DFT results

formula	symmetry	case	theory	remark	ΔEf [eV atom⁻¹]
Al₄Ga₃P₇	R3m	R3m order with 29% unlike pairs	DFT (LDA)	doubtful: it includes the strain energy of another functional's geometry	-0.52
O₄Sn₃Zn	Cmmm	-	DFT (PBEsol)	-	-0.92